First-principles data

We ran rev-vdW-DF2 on Si3C (space group P-4m2) (under +1.2% of biaxial strain in the (001) plane) and found that its density of states within about 0.4 eV of the Fermi energy is 0.113 states/eV per atom. When the (110) surface of Ni2MnIn (space group Fm-3m) (8.6 Å film) is calculated with MACE-MPA-0 (machine-learned potential), the surface formation energy is 1.26 J/m^2. We ran PBE on Zn$_5$SeTe$_4$ (100) (space group I$\bar{4}$) (18.9 Å film) and found that its electron affinity (EA) is 4.00 eV. We ran WC on Mn2AuAl (space group Pmmm) and found that its density of states within about 0.2 eV of the Fermi energy is 0.804 states/eV per atom, its average band velocity magnitude at E$_F$ is 3.094 10⁵ m/s, its near-E$_F$ spin polarization is -43.98 % and its maximum spin magnetic moment on a single atom is 2.888 μ_B. When Sc$_4$AlInN$_6$ (space group C2/m) is calculated with r2SCAN, the lattice parameter a is 5.484 Å, the lattice constant b is 9.409 Å and the lattice constant c is 5.476 Å. We ran PET-MAD-S 1.6 (machine-learned potential) on orthorhombic PtSi (001) (11.8 Å film) and found that its surface formation energy is 1.59 J/m^2. When PtTe2 (space group P-3m1) is calculated with LDA, the density of states within about 0.2 eV of the Fermi energy is 0.408 states/eV per atom. We ran r2SCAN on YAgSi (space group P-62m) (remark: doubtful: the average over energy may be far from the value at the Fermi level itself, and can even change the other way) and found that its density of states within about 0.4 eV of the Fermi energy is 0.161 states/eV per atom. When CoAl (space group R$\bar{3}$m) is calculated with LDA, the density of states within about 0.4 eV of the Fermi energy is 1.014 states/eV per atom, the near-E$_F$ spin polarization is -15.04 % and the maximum spin magnetic moment on a single atom is 0.366 μ_B. We ran rSCAN on a two-dimensional crystal of Bi$_6$Te$_6$Se$_2$S and found that its electron affinity (EA) is 4.61 eV. We ran PBE+D2 on the $\mathrm{V_{C}}$[0] defect in 3C-SiC (54-atom cell) and found that its maximum spin magnetic moment on a single atom is 0.000 μ_B. We ran PBEsol on cubic RuSe$_2$ (001) (11.9 Å film) and found that its electron affinity (EA) is 4.56 eV. When Co$_4$SiGe (010) (space group P2$_1$/m) (3.7 Å film) is calculated with LDA, the density of states within about 0.2 eV of the Fermi energy is 1.306 states/eV per atom, the near-E$_F$ spin polarization is -51.52 % and the maximum spin magnetic moment on a single atom is 1.277 μ_B. We ran LDA on Nb substituting for Sn (next to 2 S and 4 Se) in SnSSe (space group C2/m) (25% Nb) and found that its computed energy gap between occupied and unoccupied states is 0.000 eV. We ran HSEsol on Al$_3$PAs$_2$ (space group Cc) and found that its computed largest gap near E$_F$ is 2.050 eV and its computed energy gap between occupied and unoccupied states is 2.050 eV. We ran LDA on a two-dimensional crystal of TiCl$_3$ and found that its density of states within about 0.4 eV of the Fermi energy is 0.737 states/eV per atom, its near-E$_F$ spin polarization is 80.93 % and its maximum spin magnetic moment on a single atom is 0.752 μ_B.